Simulation summary

* Si, substitutional Se dopant paired with a substitutional Au dopant (Se(Si)–Au(Si)), net spin 1 μB at charge 0 and 0 μB at charge -1: HSE06 (remark: from an extrapolated curve; such barriers missed their lab check, and real ones can be far lower) classical capture barrier from the configuration-coordinate curves (electron capture at charge 0) 0.00 eV, classical capture barrier from the configuration-coordinate curves (hole capture at charge -1) 1.10 eV
* stibnite Sb2S3 (Pnma), Ca on Sb's site, on the 4c site with 6 S neighbours at a mean 2.84 Å, with the pure elements as reservoirs: HSE06 (remark: a lower state may be missing; not checked against measurements) formation energy with Fermi level in mid gap -3.88 eV, most stable charge with Fermi level in mid gap -1 e, formation energy with Fermi level at valence band top (charge +1) -4.03 eV, formation energy with Fermi level at valence band top (charge -1) -2.96 eV
* amorphous In-Ga-Zn oxide (In:Ga:Zn = 1:3:6), O atom (bonded to 2 Ga and 2 Zn; 3.26 Å from the defect) at interstitial H (charge +1; as a hydroxyl; nearest metals Zn at 2.3 Å, Ga at 2.5 Å, Ga at 2.6 Å, Zn at 2.7 Å and Ga at 3.1 Å): r2SCAN (remark: such values missed their lab check; a learned potential made the glass) quadrupole coupling C_Q of ¹⁷O -4.03 MHz, field-gradient asymmetry η 0.34
* hydroxylated bixbyite Y2O3(111) with 3.1 bridging OH/nm², reaction O-H* + ZnEt2 → O-ZnEt* + C2H6 (first ligand exchange), 1.94 nm² cell: r²SCAN+rVV10 Bader charge of the reacting H atom at the transition state 0.40 e, Bader charge of the reacting Zn atom at the transition state 0.96 e, Bader charge of the reacting C atom at the transition state -0.36 e
* hafnon (HfSiO4), vacancy on the O sublattice paired with F replacing O (V(O)–F(O)), charge 0, spin 1/2, about Cs symmetry, nucleus: O with 1 Si at 1.63 Å and 2 Hf at 2.13 to 2.24 Å, 2.97 Å from the atom with the most spin: HSE06 (remark: this charge is never the stable one; the sign means little, as η is near 1) quadrupole coupling eQVzz/h of ¹⁷O -2.90 MHz, field-gradient asymmetry η 0.91
* H interstitial near where SiO2 meets the (1-100) face of GaN, 3.3 Å into the amorphous SiO2 from interface 1, bonded to 1 O at charge +1, bonded to 1 Si at charge -1: TASK (remark: one site in one model; its depth differs with its charge; the same calculation in HSE06 missed its lab check) transition level above valence band of GaN (+1/-1) 2.45 eV
* antiparallel bilayer of GaSe-type AlS on GaS sliding from AbbA BaaB to AbbA CbbC stacking, sites lettered from the bottom, anions in capitals, strained to a common lattice: r²SCAN+rVV10 (remark: not checked against measurements; the shear stress is rough) peak interlayer shear stress (out of AbbA BaaB stacking) 287 MPa
* reaction Al(CH3CH(CH2)CH3)3Cl* + ZrCl3* → Al(CH3CH(CH2)CH3)2Cl* + Zr(CH3CH(CH2)CH3)Cl3* on Al-terminated D023-ZrAl3(110): r²SCAN+rVV10//rev-vdW-DF2 (remark: this method puts whole depositions too far uphill) reaction energy (each species adsorbed separately) -1.12 eV
* a-Ga-Zn-O (cation ratio Ga:Zn = 1:1), O atom (bonded to 2 Ga and 1 Zn at 1.83 to 1.98 Å), defect-free, quenched sample 7: r2SCAN (remark: such values missed their lab check; a learned potential made the glass) quadrupole coupling C_Q of ¹⁷O 5.54 MHz, field-gradient asymmetry η 0.59
* a parallel bilayer of H-WTe2 on PtS2 in AbC BcB stacking, sites lettered from the bottom, anions in capitals, strained to a common lattice: r²SCAN+rVV10 (remark: not checked against measurements) energy relative to AbC AbA stacking -16.98 meV per unit cell, interlayer spacing between the facing atomic planes 3.253 Å, electrostatic potential step (vacuum above minus below) 305.7 mV, interlayer shear mode of rigid layers 15.8 cm-1, interlayer breathing mode of rigid layers 26.8 cm-1, electron transfer from the lower layer to the upper -9.25 ×10¹² cm⁻²
* As-doped layered hexagonal Al0.75Sc0.25N, held flat, with As on 2.08% of anion sites, stress-free, one quasi-random Al36Sc12N47As cell: HSE06 on r²SCAN+rVV10 geometries (remark: this method missed its lab check) theoretical band gap (counting any defect levels) 2.57 eV
* hydroxylated (001) surface of monoclinic HfO2 with 7.6 bridging OH groups per nm², C atom (bonded to H and 2 C; one of 3 alike) of intact adsorbed HfCp(NMe2)3, coverage 0.95 per nm²: r²SCAN ΔSCF on r²SCAN+rVV10 geometries (remark: not checked against measurements; partly dissociated, with a bond stretched by over 18%; at best metastable, as a reacted form is lower) core-level C 1s binding-energy shift (relative to C bonded to H, 2 C and Hf in gaseous HfCp(NMe2)3) -1.50 eV, initial-state part of the C 1s shift (relative to C bonded to H, 2 C and Hf in gaseous HfCp(NMe2)3) -0.34 eV, final-state (screening) part of the C 1s shift (relative to C bonded to H, 2 C and Hf in gaseous HfCp(NMe2)3) -1.16 eV
* the reaction Al(iPr-amd)Cl2* → Al(iPr-amd)Cl* + Cl* on Al-terminated NiAl(100), iPr-amd: N,N'-diisopropylacetamidinate: rev-vdW-DF2 (remark: this method missed its lab check) activation barrier from the adsorbed reactant 0.36 eV, energy of the transition state relative to the gas-phase reactant -2.27 eV
* O_i near the HfO2/SiO2/Si0.5Ge0.5(001) interface (Si0.5Ge0.5 strained to Si), 0.1 Å into the amorphous SiO2 from interface 1, the upper (001) face of Si0.5Ge0.5 against SiO2, bonded to 2 Si at charge 0, bonded to 2 Si at charge -2: HISS (remark: one site in one model; one charge is only metastable; the defect moves or rebonds away from this site; not converged with the cell's size; the same calculation in HSE06 missed its lab check) transition level above valence band of Si0.5Ge0.5 (0/-1) 2.34 eV, transition level above valence band of Si0.5Ge0.5 (0/-2) 1.76 eV, transition level above valence band of Si0.5Ge0.5 (-1/-2) 1.18 eV
* vacuum-separated ZrO2 (112) slab containing 8 cation planes and constructed from the tetragonal structure (space group P42/nmc), indexed on a 3.6 × 3.6 × 5.2 Å cell, with 3 NH3 taken up on each face per 37 Å² cell: r²SCAN+rVV10 (remark: not checked against measurements; the bare film is only metastable; it may have no barrier to the lower form; only metastable) energy change from the bare film (per NH3 taken up, negative if favorable) -1.146 eV
* bare W(110), B atom (in B2H5; bonded to 4 H and B) of the adsorbed product of the step B2H6 → H* + B2H5* (B2H6 dissociates at its B-H bond), coverage 0.88 per nm²: r²SCAN ΔSCF on r²SCAN+rVV10 geometries (remark: its lab check passed, but had no case like this; the product may have lower forms) core-level B 1s binding energy (from the Fermi level, calibrated to one measured line) 188.40 eV
* amorphous oxide with a metal composition of In:Ga:Zn = 2:3:1, O atom (bonded to 2 In and 1 Ga; 2.94 Å from the defect) at an O vacancy holding two H (charge +2; as one H on metal and a hydroxyl; the missing O was bonded to 2 In and 2 Ga; nearest metals Ga at 1.9 Å, Ga at 2.4 Å, In at 2.5 Å, In at 3.0 Å and In at 3.4 Å): r2SCAN (remark: such values missed their lab check; a learned potential made the glass) quadrupole coupling C_Q of ¹⁷O 4.98 MHz, field-gradient asymmetry η 0.07
* wurtzite-type Al0.67Sc0.33N(0001) capacitor with Ti-terminated TiN(111) electrodes at zero bias, 8 cation planes thick, ordered alloy with zigzag chains of the rarer cation, rock-salt TiN strained to fit the film, abrupt single-domain model, with Ru in place of the metal of the electrode's first plane at its top interface, polarized away from the top interface: r²SCAN+rVV10 (remark: not checked against measurements; the electrode is strained by up to 5.6%; an electrode reconstructed) out-of-plane polarization in the film's middle as a share of the bulk's 100 %
* initially bare Cu2O(111) surface at HBr coverage of 9.7 nm⁻², reaction HBr(g) → HBr(surface, split or whole), 1.24 nm² cell: r²SCAN+rVV10 (remark: not checked against measurements; a rebuilt layer, which a real surface needn't reach) mean reaction energy (from zero up to this coverage) -1.53 eV, mean reaction energy (from 7.3 per nm² up to this coverage) -0.90 eV
* Cp adsorbed on Si-terminated MnP-type RhSi(011) (axes b < a < c) precovered with 12.6 Si per nm², 1.58 nm² cell: r²SCAN+rVV10//rev-vdW-DF2 (remark: the same calculation in rev-vdW-DF2 missed its lab check on clean surfaces; the search may have missed a lower arrangement of the layer) formation energy (against CH4(g) and H2(g)) 5.50 eV, change in adsorption energy from the clean surface (positive if weaker) -0.14 eV
* clean α-Al2O3(0001) surface, Cl atom (in Cl2OW; bonded to W, and to Al of the surface) of reacted WOCl4 (split into Cl2OW (on Al and O) and 2 × Cl (on Al)), coverage 0.73 per nm²: r²SCAN ΔSCF on r²SCAN+rVV10 geometries (remark: its lab check passed, but had no case like this; other products may be lower) core-level Cl 2p3/2 binding energy (from the vacuum level of the adsorbate-free surface, calibrated to one measured line) 205.00 eV
* HF-mediated In–P bond scission in the InP model cluster In(OH)2(H2O)-PH2 in water, 6 further explicit waters, etchant at 1 mol/L, a path on which the metal first binds the new group: r²SCAN-D4/SMD//B3LYP-D4 (remark: this method missed its lab check; the change with temperature is unreliable; the metal has fewer neighbors than in many solids, so may react far more easily than its film; the metal may hold too few waters; ωB97M-V's barriers on metals are below measured ones) log10 of the Eyring rate per bond in s⁻¹ (80 °C, 1 mol/L of etchant) 1.2
* formation of Ta(CH3)2(NH)Cl2* and CH4* from Ta(CH3)3(NH)Cl2* and H* on the nitrogen-terminated (10-11) facet of ε-TaN: r²SCAN+rVV10//rev-vdW-DF2 (remark: this method puts whole depositions too far uphill) reaction energy (each species adsorbed separately) -0.94 eV
* rhombohedral YOF, Ag replacing Y (Ag(Y)): DD-RSH-CAM (remark: this charge state isn't settled) distance from the Ag atom to its nearest neighbour, O (charge +3) 1.93 Å, displacement of the Ag atom from the lattice site (charge +3) 0.96 Å
* a-InGaZnO4 terminated by OH at an areal density of 6.9 nm⁻², band of the In-O stretch of OH bonded to Ga and In (mixed with the Ga-O stretch of OH bonded to Ga and In; one mode per cell) at the reacting site after the step O-H* + AlMe3 → O-AlMe2* + CH4, 1.2 nm² cell: PBEsol (remark: one small patch, and a learned potential made the glass; the product may have lower forms) mean length of the stretching bonds 2.108 Å
* the reaction Al(N(CH3)2)2* → Al(N(CH3)2)* + N(CH3)2* on Al/Cu-terminated θ-CuAl2(101): rev-vdW-DF2 (remark: this method missed its lab check; the surface itself rearranges) activation barrier from the adsorbed reactant 0.39 eV
* NO on the (111) face of rhodium precovered by N,N′-dimethylacetamidinate at 2.5 per nm², 1.57 nm² cell, Me-amd: N,N'-dimethylacetamidinate: optB88-vdW//rev-vdW-DF2 (remark: the same calculation in rev-vdW-DF2 missed its lab check on clean surfaces) adsorption energy (negative if bound) -2.85 eV
* hydroxylated wurtzite ZnO(0001) surface with 5.6 OH per nm² in bridge sites, surface Zn atom (bonded to 3 O, and to O of the adsorbate; 1.3 Å below the adsorbate-free surface's top heavy atom; one of 2 alike) beside intact adsorbed CO2, coverage 0.92 per nm²: HSE06 ΔSCF on r²SCAN+rVV10 geometries (remark: the slab has an unscreened polarization field; the slab's own field lowers the top's lines by roughly 0.2 eV against the substrate's; a bond of the surface opens) core-level Zn 2p3/2 binding-energy shift (relative to the substrate's own line) 0.17 eV
* the reaction AlH3(N(CH3)3)* → AlH2(N(CH3)3)* + H* on Al-terminated RuAl(100) precovered with 3.1 (Cp) per nm², 1.61 nm² cell: rev-vdW-DF2 (remark: this method missed its lab check on clean surfaces' barriers) activation barrier from the adsorbed reactant 1.18 eV, energy of the transition state relative to the gas-phase reactant -0.02 eV
* tetragonal NbP (#109), freestanding 0.66-nm-thick (112)-oriented thin film, 6 atomic layers, unlike faces with the top one Nb-terminated, with 3.4 H atoms/nm² adsorbed in an ordered layer on the top face: r2SCAN (remark: not checked against measurements; for the clean film: magnetic here, unlike the bulk, perhaps spuriously) adsorption energy per H atom (against ½ H2, negative if bound, without zero-point energy) -0.86 eV
* B-Ta2O5 (#15), B replacing O (B(O)), on the 8f site with 2 Ta neighbours at a mean 1.92 Å, with the pure elements as reservoirs: r²SCAN with HSE06 band edges (remark: an unsure finite-size correction; not checked against measurements) formation energy with Fermi level in mid gap 0.51 eV, most stable charge with Fermi level in mid gap 5 e
* P-4m2 Si3Ge with 1.04% of the Si atoms replaced by P (3.8×10²⁰ cm⁻³), ordered alloy, periodic array of neutral dopants, site beside 4 Si, at the undoped r2SCAN lattice, site symmetry -42m, no spin-orbit coupling: r2SCAN (remark: not checked against measurements; another form is close in energy, and other methods may prefer it; the sampled k-points may miss some valleys) Fermi level above the conduction band edge 0.298 eV